compound	symmetry	system	functional	remark	result
bare CoO(100)	-	reaction CoCl2* + CO(g) → CoCl2(CO)* at a top Co atom (originally bonded to 5 O), 1.42 nm² cell	HSE06-D3(BJ)//r2SCAN+rVV10	not checked against measurements; a state may be metastable; another spin state is close in energy; its electronic state is in doubt	reaction energy of ligand uptake 0.99 eV
AlSb (F-43m) with Si on 3.12% of the Sb sites (5.4×10²⁰ cm⁻³)	-	periodic array of neutral dopants, at the undoped r2SCAN+rVV10 lattice, no spin-orbit coupling	r²SCAN	not checked against measurements	energy of the L-point electron valley measured from the conduction-band edge, without doping 0.229 eV; conduction valley shift (E_L − E_c)_doped − (E_L − E_c)_undoped 0.000 eV; Γ-valley offset from the conduction band edge in the undoped material 0.626 eV; Δ(E_Γ − E_c) of the Γ conduction valley on doping -0.004 eV
monoclinic HfO₂	No. 14	copper-aluminum pair (Cuᵢ–Al_Hf), charge state -2	r²SCAN	-	Bader charge of one O atom 1.5 Å from the defect center -1.39 e; Bader charge of one O atom 1.8 Å from the defect center -1.31 e; Bader charge of one O atom 2.2 Å from the defect center -1.39 e; Bader charge of one O atom 2.3 Å from the defect center -1.45 e; average Bader charge of 2 O atoms 3.0 Å from the defect center -1.44 e; Bader charge of one Hf atom 3.0 Å from the defect center 2.46 e
wet-etch step in which HF in water breaks the Sc-N bond of the ScN cluster model ScCl₂(H₂O)-NHSc(OH)₂(H₂O)	-	plus 3 explicit H2O, etchant conc. 1 M, route beginning with attachment of the incoming group to the metal	PBE0-D3(BJ)/SMD//B3LYP-D4	this method missed its lab check; the change with temperature is unreliable; the metal has fewer neighbors than in many solids, so may react far more easily than its film; the metal may hold too few waters; ωB97M-V's barriers on metals are below measured ones; forms with a further bridge, which can be much lower, were left out	base-10 logarithm of the per-bond Eyring rate in s⁻¹ at 80 °C and an etchant concentration of 1 mol L⁻¹ 3.8
an isolated pair of neutral Ru and Tl atoms	-	lowest electronic state found, head-on collision, by centre-of-mass energy	scalar-relativistic CCSD(T)	not checked against measurements; lacks spin-orbit coupling, which matters here	distance of closest approach r_0 at E = 1 eV 2.068 Å; distance of closest approach r_0 at E = 3 eV 1.972 Å; distance of closest approach r_0 at E = 100 eV 1.250 Å
wurtzite ZnO	P63mc	Cu on Zn's site next to Li on Zn's site, charge 0, spin 1, about Cs symmetry, nucleus: Zn with 4 O at 1.95 to 2.04 Å, 3.23 Å from the atom with the most spin, mean of 2 alike	HSE06	the isotropic part lacks core polarization	smallest-magnitude principal value of the ⁶⁷Zn hyperfine tensor -2.56 MHz; ⁶⁷Zn principal hyperfine coupling constant (intermediate in magnitude) -3.35 MHz; ⁶⁷Zn A-tensor principal value (largest by magnitude) -4.39 MHz
surface step CHCC* → CH* + C2* on aluminum/copper-terminated η2-CuAl(001), cell axes b < c < a	-	-	r2SCAN+rVV10//rev-vdW-DF2	not checked against measurements	surface reaction energy ΔE, each adsorbate in its own cell 0.31 eV
GaN	-	manganese-cadmium pair (Mn_Ga–Cd_Ga), charge +1, spin 1, about Cs symmetry, nucleus: Ga with 4 N at 1.92 to 2.03 Å, 3.2 Å from the atom with the most spin, mean of 2 alike	PBEsol on HSE06 geometries	-	⁶⁹Ga quadrupolar coupling constant C_Q 24.3 MHz; N↑ − N↓ in the atom's Voronoi cell 0.010 electrons
SiH₂I₂* → SiH₂I* + I* step on a NiSi(111) slab with Ni/Si termination and 1.9 acac per nm² already adsorbed	-	1.54 nm² cell, acac: acetylacetonate	optB88-vdW//rev-vdW-DF2	the same calculation in rev-vdW-DF2 missed its lab check on clean surfaces' barriers; any barrier to entering the layer is left out; no saddle was found on the path	apparent barrier along the proposed path, referenced to the gas-phase reactant -0.60 eV
amorphous InGaZnO4	-	O atom (bonded to 2 In and 1 Ga; 3.16 Å from the defect) at interstitial H (charge +1; as a hydroxyl; nearest metals Ga at 2.3 Å, In at 2.5 Å, Zn at 2.5 Å, In at 2.8 Å and In at 3.4 Å)	r²SCAN	not checked against measurements; a learned potential made the glass; includes a lasting rearrangement of the glass; without the cell's charged background, about 0.2 eV higher per unit of positive charge; with the core hole its sign may differ	initial-state O 1s core-level shift (CLS) from the mean O binding energy in the defect-free film -0.77 eV; initial-state chemical shift of the O 1s XPS binding energy from the same atom's defect-free value -0.19 eV
reaction Ti(CH3CH(CH3)O)4* → Ti(CH3CH(CH3)O)3* + CH3CH(CH3)O* on Si-terminated C54-TiSi2(111) precovered with 7.7 CH3 per nm²	-	simulation cell of 1.82 nm² in the surface plane	optB88-vdW//rev-vdW-DF2	the same calculation in rev-vdW-DF2 missed its lab check on clean surfaces' barriers; the surface itself rearranges; the layer rearranges into a higher form than its reference, and a lower one may exist; a lower path, on which other bonds change too, may exist; it binds differently on the clean surface	ΔΔE_TS (covered − clean, each vs. gas phase) 2.38 eV
the aqueous reaction SiF3(N(CH3)2) + HF → CH3(NHCH3) + SiF4	-	undissociated molecules at 1 mol/L in pure water, no explicit solvent	DLPNO-CCSD(T)/CBS//B3LYP-D4 plus ωB97M-V/SMD solvation	checked against only a few measurements; the continuum hydrates HF too weakly	Gibbs free energy of reaction at 25 °C -63.5 kJ mol⁻¹